Relaxed structures from a DFT study of a regular Hf-O bond near the interface of orthorhombic HfO2(100) on amorphous SiO2

They can include metastable forms and reference structures, such as a clean host or a free molecule. Learned potentials proposed many of the starting structures, and made any amorphous part.

A reaction's end (H2Hf50O175Si37), relaxed in HSE06:
264
Lattice="11.2608 0 0 0.0512 11.2991 0 0 0 25.829" pbc="T T T"
O 9.636 7.978 0.016
O 11.161 10.223 0.036
O 6.709 1.076 0.124
O 2.868 6.015 0.172
O 4.929 7.639 0.223
O 9.268 1.903 0.277
O 0.328 6.768 0.333
O 7.228 8.847 0.266
O 4.873 4.159 0.407
O 2.441 10.924 0.388
Hf 2.389 1.838 0.944
Hf 9.065 4.116 0.939
Hf 1.081 4.958 0.952
Hf 3.539 9.301 1.098
Hf 11.241 8.577 1.195
Hf 6.797 10.692 1.25
Hf 5.871 2.794 1.334
Hf 4.611 5.872 1.299
Hf 10.411 0.61 1.426
Hf 8.185 7.383 1.404
O 8.746 10.708 1.742
O 4.214 1.612 1.779
O 10.853 3.701 1.836
O 6.545 6.197 1.88
O 1.841 8.435 1.899
O 0.929 1.093 2.442
O 7.654 3.328 2.402
O 1.998 3.395 2.421
O 5.306 10.057 2.393
O 8.844 5.591 2.569
O 4.137 7.879 2.644
O 9.876 7.906 2.558
O 6.453 1.02 2.699
O 3.194 5.568 2.659
O 10.978 10.194 2.67
O 0.706 6.119 2.945
O 5.276 4.01 3.011
O 7.469 8.639 2.986
O 3.007 10.684 3.014
O 9.753 1.627 3.098
Hf 4.586 0.517 3.592
Hf 0.246 2.838 3.6
Hf 7.019 5.098 3.635
Hf 2.4 7.296 3.611
Hf 9.224 9.658 3.708
Hf 7.905 1.809 4.001
Hf 3.404 4.056 4.006
Hf 10.251 6.277 4.011
Hf 5.621 8.556 3.957
Hf 1.249 10.832 3.97
O 3.465 1.965 4.446
O 10.287 4.22 4.513
O 5.789 6.498 4.476
O 1.236 8.75 4.504
O 8.05 11.06 4.51
O 0.492 1.283 5.006
O 7.257 3.555 5.038
O 9.515 8.076 5.047
O 5.028 10.314 5.001
O 2.72 5.803 5.11
O 1.651 3.538 5.2
O 8.421 5.804 5.196
O 3.911 8.047 5.237
O 10.664 10.336 5.247
O 6.131 1.294 5.273
O 9.107 2.02 5.743
O 4.636 4.251 5.705
O 0.151 6.513 5.723
O 6.907 8.791 5.67
O 2.436 11.047 5.705
Hf 2.268 1.793 6.253
Hf 9.051 4.068 6.273
Hf 4.534 6.316 6.26
Hf 0.047 8.598 6.259
Hf 6.803 10.852 6.252
Hf 10.297 0.624 6.593
Hf 5.816 2.863 6.634
Hf 1.333 5.111 6.644
Hf 8.069 7.399 6.583
Hf 3.603 9.635 6.591
O 6.38 6.207 7.103
O 1.882 8.515 7.129
O 8.627 10.771 7.127
O 4.087 1.734 7.154
O 10.873 3.955 7.16
O 0.803 1.138 7.576
O 9.846 7.928 7.635
O 5.361 10.194 7.607
O 7.591 3.419 7.692
O 3.118 5.638 7.675
O 8.729 5.659 7.815
O 4.223 7.932 7.83
O 10.973 10.184 7.82
O 6.462 1.159 7.897
O 1.961 3.377 7.894
O 0.741 6.234 8.341
O 7.485 8.517 8.315
O 9.717 1.719 8.412
O 5.225 3.937 8.396
O 3.027 10.776 8.351
Hf 4.693 0.631 8.901
Hf 0.168 2.862 8.923
Hf 6.911 5.178 8.88
Hf 2.459 7.404 8.863
Hf 9.162 9.718 8.866
Hf 10.144 6.397 9.175
Hf 5.655 8.638 9.234
Hf 1.187 10.805 9.153
Hf 7.875 1.877 9.305
Hf 3.393 4.029 9.303
O 5.646 6.542 9.655
O 1.175 8.755 9.653
O 10.257 4.31 9.823
O 8.04 11.156 9.795
O 3.495 1.96 9.914
O 0.657 1.246 10.096
O 2.708 5.815 10.23
O 9.54 8.155 10.225
O 5.102 10.399 10.175
O 7.262 3.678 10.384
O 8.372 5.937 10.383
O 10.611 10.417 10.399
O 3.839 8.15 10.505
O 6.089 1.439 10.567
O 1.593 3.547 10.583
O 6.876 8.828 10.926
O 4.61 4.271 11.023
O 11.252 6.551 10.99
O 9.062 2.122 11.114
O 2.274 10.831 11.128
Hf 4.444 6.372 11.401
Hf 0.089 8.659 11.416
Hf 2.2 1.575 11.474
Hf 8.999 4.222 11.475
Hf 6.67 10.854 11.53
Hf 1.226 5.263 11.818
Hf 8.194 7.537 11.83
Hf 9.939 0.421 11.866
Hf 5.874 3.025 12.039
O 6.354 6.313 12.138
O 1.778 8.213 12.28
Hf 3.323 9.439 12.275
O 8.424 10.687 12.355
O 10.826 3.942 12.498
O 0.385 1.467 12.649
O 3.006 5.8 12.793
O 3.618 1.126 12.858
O 8.759 5.767 12.949
O 9.89 8.117 12.884
O 10.988 10.263 12.993
O 5.152 10.366 13.002
O 6.239 1.224 13.101
O 4.604 7.712 13.129
O 1.966 3.3 13.192
O 7.436 3.786 13.172
Si 0.358 2.879 13.407
Si 6.075 7.178 13.546
O 7.269 8.21 13.538
O 4.617 3.447 13.584
Si 4.871 0.53 13.705
H 8.075 1.387 13.679
O 9.038 1.46 13.794
O 0.811 5.813 13.756
Si 10.334 9.192 14.028
Si 7.79 5.124 14.103
O 2.715 9.841 14.153
Si 3.216 3.51 14.333
Si 2.291 6.098 14.287
O 6.456 5.964 14.594
H 9.175 1.347 14.748
O 11.251 2.749 14.928
O 0.334 8.657 14.864
O 2.918 4.87 15.139
O 9.198 9.562 15.123
O 2.576 7.41 15.159
Si 1.914 8.891 15.163
O 4.822 0.682 15.334
O 2.902 2.336 15.413
O 8.681 4.969 15.447
O 0.468 0.303 15.995
Si 11.202 1.799 16.221
Si 4.141 1.817 16.305
O 9.518 7.32 16.446
O 9.597 1.631 16.515
O 5.082 3.141 16.493
Si 9.223 8.908 16.619
Si 9.401 5.732 16.692
O 1.852 9.492 16.69
O 10.792 4.962 17.021
Si 0.625 10.437 17.144
O 7.514 3.033 17.246
O 0.652 2.625 17.399
O 7.802 9.128 17.413
O 10.464 9.655 17.373
Si 6.063 3.552 17.705
O 3.71 1.379 17.813
Si 8.727 2.149 17.789
Si 11.076 3.805 18.129
O 6.116 5.119 18.123
O 8.637 5.532 18.088
O 0.928 11.266 18.502
O 8.125 0.884 18.57
O 9.729 3.06 18.675
Si 7.083 8.889 18.874
O 5.595 2.708 18.998
Si 7.345 5.784 18.984
O 5.471 9.035 19.159
Si 4.266 1.837 19.287
O 7.317 7.355 19.263
O 0.65 4.34 19.363
O 1.298 6.889 19.689
Si 8.446 0.077 19.931
O 7.795 9.929 19.888
Si 0.351 10.914 19.968
O 4.692 0.527 20.101
O 0.547 9.337 20.08
O 10.066 11.237 20.083
O 3.315 2.67 20.32
O 7.478 5.06 20.413
Si 1.174 5.435 20.386
O 3.09 8.726 20.391
Si 1.564 8.219 20.572
Si 4.696 8.777 20.582
O 2.642 5.085 20.915
O 1.023 0.449 21.123
O 7.957 0.952 21.17
O 5.096 4.344 21.173
O 5.187 7.428 21.329
Si 3.585 3.888 21.392
Si 4.692 0.179 21.685
Si 6.586 4.624 21.683
O 0.193 5.523 21.67
O 5.081 9.913 21.673
O 1.098 7.93 22.098
O 7.232 3.277 22.266
O 3.279 0.439 22.358
Si 7.244 1.68 22.387
O 5.755 1.076 22.5
Si 1.708 0.663 22.551
O 6.485 5.772 22.819
Si 0.459 6.624 22.833
Si 5.452 7.021 22.877
O 3.389 3.642 22.986
O 1.399 2.137 23.137
O 4.074 6.692 23.634
O 8.092 1.391 23.739
O 10.355 6.777 23.672
O 6.159 8.219 23.729
O 1.245 10.882 23.652
O 1.611 6.209 23.864
Si 2.522 2.849 24.11
Si 2.821 6.957 24.659
O 3.317 1.742 24.949
Si 7.904 1.915 25.233
O 2.647 8.481 25.156
Si 5.855 8.675 25.231
Si 1.142 11.065 25.236
Si 10.138 6.436 25.257
O 1.875 3.577 25.466
O 10.629 4.79 25.5
O 7.415 3.413 25.591
O 5.186 10.097 25.616
O 0.579 1.232 25.749
O 8.593 5.89 25.801

A reaction's end (H2Hf50O175Si37), relaxed in HSE06:
264
Lattice="11.2608 0 0 0.0512 11.2991 0 0 0 25.829" pbc="T T T"
O 11.171 10.187 0.016
O 6.714 1.05 0.129
O 2.869 6.002 0.107
O 4.936 7.63 0.205
O 9.274 1.882 0.284
O 0.344 6.743 0.292
O 7.237 8.829 0.263
O 4.864 4.125 0.396
O 2.443 10.904 0.395
Hf 9.079 4.085 0.927
Hf 2.389 1.802 0.95
Hf 1.093 4.947 0.958
Hf 3.544 9.285 1.101
Hf 11.248 8.54 1.171
Hf 5.867 2.765 1.324
Hf 4.603 5.854 1.255
Hf 6.803 10.665 1.253
Hf 10.421 0.57 1.411
Hf 8.185 7.344 1.38
O 8.755 10.674 1.734
O 4.215 1.577 1.786
O 10.87 3.674 1.827
O 6.541 6.152 1.851
O 1.848 8.399 1.885
O 0.935 1.046 2.433
O 2.003 3.341 2.438
O 7.658 3.287 2.384
O 5.316 10.016 2.399
O 8.845 5.553 2.547
O 9.88 7.864 2.53
O 3.175 5.518 2.6
O 4.144 7.83 2.624
O 6.455 0.98 2.693
O 10.988 10.15 2.65
O 0.707 6.088 2.913
O 5.277 3.965 3.003
O 7.474 8.593 2.967
O 3.019 10.639 3.006
O 9.763 1.59 3.077
Hf 4.599 0.475 3.592
Hf 0.25 2.792 3.591
Hf 7.02 5.05 3.608
Hf 2.407 7.255 3.587
Hf 9.231 9.612 3.683
Hf 5.628 8.511 3.942
Hf 7.916 1.766 3.978
Hf 3.409 4.01 3.977
Hf 10.254 6.233 3.987
Hf 1.257 10.785 3.956
O 3.488 1.921 4.457
O 10.299 4.182 4.489
O 5.791 6.452 4.454
O 1.25 8.706 4.485
O 8.059 11.013 4.498
O 0.509 1.232 4.993
O 7.259 3.501 5.003
O 9.522 8.021 5.015
O 5.033 10.269 5.007
O 2.736 5.752 5.071
O 1.665 3.485 5.194
O 8.426 5.745 5.167
O 3.912 8.005 5.218
O 10.669 10.279 5.215
O 6.136 1.239 5.265
O 6.915 8.746 5.634
O 9.131 1.972 5.692
O 4.639 4.196 5.689
O 0.179 6.467 5.686
O 2.452 10.997 5.699
Hf 9.051 4.007 6.242
Hf 4.54 6.268 6.229
Hf 0.058 8.546 6.231
Hf 6.818 10.799 6.236
Hf 2.291 1.742 6.253
Hf 8.074 7.341 6.543
Hf 10.319 0.574 6.56
Hf 5.802 2.801 6.615
Hf 1.345 5.06 6.612
Hf 3.624 9.593 6.586
O 10.886 3.934 7.124
O 6.375 6.153 7.072
O 1.896 8.493 7.12
O 8.632 10.737 7.127
O 4.094 1.671 7.199
O 0.832 1.059 7.552
O 7.574 3.362 7.624
O 9.857 7.852 7.582
O 5.386 10.144 7.634
O 3.128 5.587 7.652
O 8.711 5.604 7.792
O 4.253 7.878 7.802
O 10.972 10.114 7.779
O 6.487 1.075 7.891
O 1.96 3.322 7.895
O 7.486 8.477 8.221
O 9.739 1.719 8.284
O 0.765 6.197 8.307
O 5.209 3.899 8.369
O 3.073 10.705 8.379
Hf 6.891 5.12 8.834
Hf 2.488 7.359 8.834
Hf 9.157 9.634 8.827
Hf 0.137 2.824 8.894
Hf 4.75 0.552 8.953
Hf 10.175 6.304 9.111
Hf 1.203 10.716 9.106
Hf 5.673 8.618 9.215
Hf 7.924 1.821 9.257
Hf 3.387 3.994 9.293
O 10.267 4.302 9.742
O 5.713 6.54 9.679
O 1.201 8.669 9.651
O 8.369 11.188 9.897
O 0.615 1.166 10.048
O 3.591 1.936 10.026
O 2.709 5.778 10.216
O 9.553 8.041 10.161
O 7.254 3.59 10.254
O 5.159 10.331 10.276
O 10.68 10.256 10.323
O 8.346 5.858 10.38
O 6.178 1.297 10.503
O 3.845 8.11 10.471
O 1.592 3.493 10.567
O 7.127 8.882 10.702
O 9.272 2.179 10.899
O 4.653 4.318 10.977
O 11.224 6.479 10.977
O 2.241 10.805 11.078
Hf 2.126 1.533 11.449
Hf 4.446 6.368 11.403
Hf 0.058 8.56 11.39
Hf 8.965 4.165 11.452
Hf 9.925 0.387 11.575
Hf 8.183 7.458 11.691
Hf 5.799 2.828 11.822
Hf 1.241 5.24 11.801
Hf 6.665 10.638 11.833
O 6.319 6.556 12.226
O 1.734 8.152 12.275
Hf 3.223 9.439 12.286
O 10.803 3.99 12.425
O 8.384 11.211 12.536
O 0.256 1.478 12.585
O 7.581 3.205 12.693
O 3.014 5.826 12.78
O 9.754 8.038 12.857
O 10.817 10.191 12.893
O 3.353 1.077 12.972
O 8.505 5.66 13.03
O 5.96 1.18 13.053
O 4.491 7.844 13.118
O 7.073 8.81 13.119
O 4.969 10.353 13.118
O 1.901 3.313 13.188
Si 0.287 2.896 13.337
O 4.599 3.437 13.519
Si 6.043 7.637 13.475
H 7.51 3.366 13.669
O 0.811 5.814 13.727
Si 4.655 0.538 13.766
Si 10.208 9.147 13.987
O 2.542 9.868 14.124
Si 3.201 3.538 14.286
Si 2.277 6.138 14.27
Si 7.829 5.67 14.519
O 6.663 6.819 14.738
O 11.011 2.839 14.807
H 6.128 4.175 14.787
O 0.217 8.626 14.814
O 7.088 4.259 14.877
O 2.96 4.921 15.091
O 9.075 9.398 15.121
O 2.487 7.452 15.168
Si 1.775 8.916 15.154
O 4.698 0.704 15.394
O 2.883 2.438 15.435
O 9.018 5.808 15.568
O 0.536 0.512 15.911
Si 11.111 1.944 16.138
Si 4.09 1.891 16.351
O 5.106 3.165 16.535
O 9.572 1.713 16.561
Si 9.202 9.143 16.733
O 1.688 9.579 16.653
Si 9.617 6.104 17.025
O 9.797 7.692 17.116
Si 0.595 10.685 17.09
O 0.645 2.812 17.234
O 10.942 5.224 17.277
O 10.33 10.155 17.289
O 7.55 3.118 17.399
O 7.726 9.312 17.432
Si 6.073 3.597 17.767
O 3.644 1.478 17.858
Si 8.781 2.226 17.866
Si 11.167 3.888 18.177
O 6.118 5.176 18.159
O 8.667 5.592 18.202
O 0.882 0.16 18.476
O 8.204 0.951 18.647
O 9.823 3.137 18.716
Si 7.046 8.987 18.891
O 5.559 2.763 19.047
Si 7.333 5.859 19.028
O 7.289 7.441 19.225
O 5.437 9.108 19.181
Si 4.231 1.893 19.331
O 0.829 4.242 19.424
O 1.34 6.859 19.662
O 0.66 9.364 19.846
O 7.778 9.987 19.932
Si 0.406 10.942 19.916
Si 8.504 0.099 19.976
O 4.658 0.557 20.106
O 10.114 11.171 20.142
O 3.301 2.709 20.393
Si 1.249 5.423 20.403
O 7.459 5.157 20.465
Si 1.552 8.225 20.505
O 3.098 8.699 20.462
Si 4.7 8.803 20.612
O 2.711 5.156 20.997
O 1.097 0.395 21.114
O 8.052 0.987 21.217
O 5.13 4.322 21.257
O 5.248 7.455 21.327
Si 3.606 3.917 21.463
O 0.21 5.526 21.64
Si 4.712 0.214 21.69
Si 6.616 4.651 21.738
O 5.089 9.945 21.694
O 0.932 8.003 21.992
O 7.311 3.314 22.29
O 3.32 0.474 22.405
Si 7.29 1.714 22.396
O 5.792 1.127 22.463
Si 1.739 0.65 22.554
Si 0.416 6.668 22.775
O 6.499 5.794 22.877
Si 5.475 7.049 22.879
O 3.383 3.665 23.049
O 1.405 2.12 23.14
O 4.082 6.734 23.609
O 10.325 6.744 23.643
O 1.274 10.859 23.645
O 6.174 8.254 23.723
O 8.105 1.379 23.755
O 1.608 6.317 23.781
Si 2.516 2.828 24.131
Si 2.82 6.985 24.624
O 3.315 1.717 24.961
Si 7.909 1.894 25.245
Si 10.141 6.402 25.232
O 2.656 8.498 25.155
Si 5.862 8.676 25.229
Si 1.155 11.035 25.227
O 1.87 3.548 25.489
O 10.64 4.764 25.492
O 7.415 3.39 25.592
O 5.194 10.094 25.63
O 0.581 1.198 25.74
O 8.598 5.854 25.78
O 9.639 7.943 25.826
